First-principles data

Calculations on AuAsTe$_{4}$ [C2/m, No. 12] ([100] axis strained uniaxially by -1.5%) with DFT-HSE06 yield a density of states N(E) averaged over approximately E$_{F}$ ± 0.2 eV of 0.448 states/eV per atom. Calculations on GaAlB$_{3}$N$_{5}$ [R3m, No. 160] (ε$_{biax}$ = -0.75% in the (0001) plane) with DFT-PBEsol yield an E(ε) − E(0) of 1.743 meV per atom and an avg. in-plane stress (+ = tension) of -4.827 GPa. With DFT-r2SCAN, we obtain for Ba2SrCaS4 [P2/m] (+0.75% uniaxial strain along [100]) a lowest optical-branch frequency at the BZ center (negative for an imaginary mode) of 69.61 1/cm. With DFT-PBEsol, we obtain for RbKS$_{5}$ [Cm, No. 8] (in the RbKSe$_{5}$ lattice) (remark: doubtful) a mean high-frequency relative permittivity of 4.773 and a directionally averaged long-wavelength refractive index of 2.185.